crystal	symmetry	method	E_f [eV atom⁻¹]
ordered GeS₀.₂₅Te₀.₂₅Se₀.₅	Pm, No. 6	rVV10	-0.24